Simulation summary

Ni<sub>12</sub>Si<sub>7</sub>Zr<sub>2</sub> [P-3] | MACE-MPA-0 (machine-learned potential) | isotropic shear modulus μ (Hill approximation) 67.74 GPa | modulus of elasticity (Hill average) 178.2 GPa | C<sub>11</sub> 251.3 GPa | C<sub>12</sub> 116.3 GPa | C<sub>13</sub> 128.4 GPa | C<sub>33</sub> 201.4 GPa
CFeGaV [P6<sub>3</sub>mc] | MACE-MPA-0 (machine-learned potential) | isotropic shear modulus μ (Hill approximation) 65.66 GPa | modulus of elasticity (Hill average) 172.3 GPa | C<sub>11</sub> 243.4 GPa | C<sub>12</sub> 110.6 GPa | C<sub>13</sub> 117.6 GPa | C<sub>33</sub> 200.5 GPa
Sr5Se4Te [I4/m] | GGA-PBEsol | isotropic shear modulus μ (Hill approximation) 27.23 GPa | modulus of elasticity (Hill average) 67.39 GPa | C<sub>11</sub> 92.63 GPa | C<sub>12</sub> 22.69 GPa | C<sub>13</sub> 13.55 GPa
Co<sub>3</sub>MnPd [Imm2] | MACE-MPA-0 (machine-learned potential) | isotropic shear modulus μ (Hill approximation) 59.17 GPa | modulus of elasticity (Hill average) 153.2 GPa | Poisson's ratio (Voigt–Reuss–Hill average) 0.295 | polycrystalline longitudinal elastic wave velocity v<sub>l</sub> 4.724 km s⁻¹ | v<sub>t</sub> (polycrystal) 2.548 km s⁻¹ | θ<sub>D</sub> from elastic constants 366.6 K